Simulation summary

We ran r2SCAN on O₆TcTi₂ in P2₁/c, #14 and found that its bulk modulus is 232 GPa.
We ran r²SCAN+U on MgMoO₃ in Pnma, #62 and found that its largest altermagnetic band splitting is 0.08 eV, its mean altermagnetic spin-splitting energy ⟨ΔE⟩ is 0.011 eV and its stabilization energy of the best altermagnetic state over the best non-altermagnetic state is 4.7 meV per magnetic atom.